| crystal | symmetry | functional | remark | ΔEf [eV/atom] |
|---|---|---|---|---|
| Ge₃Se₁₂SiSn₄ | No. 1 | rVV10 | - | -0.34 |
| GeMoPd | No. 189 | r2SCAN+SOC | - | -0.09 |
| LaRhSc₂Zn₂ | No. 107 | GGA-PBEsol | - | -0.46 |
| TaZn₃ | No. 123 | SevenNet-0 (machine-learned potential) | doubtful: it relaxed to a cell whose proportions differ from the given one's by over 8% | -0.12 |
| Co₂InTi | No. 225 | MS2 | - | -0.39 |
| Ga₂Hf₂La | No. 139 | GGA-PBEsol | - | -0.38 |
| AgCaSb | No. 186 | GGA-PBEsol | - | -0.72 |
| CuRhZr₄ | No. 65 | optB86b-vdW | doubtful: it includes the strain energy of another functional's geometry | -0.36 |
| Hf2CCd | R3m | HSE | doubtful: it includes the strain energy of another functional's geometry | -0.62 |
| Ta3AlB8 | P6/mmm | MS-B86bl | - | -0.48 |
| Ca2AgAl7 | P4mm | GGA-PBEsol | - | -0.25 |
| CaCu₂SiTe₄ | No. 121 | optB88-vdW | doubtful: it includes the strain energy of another functional's geometry | -0.39 |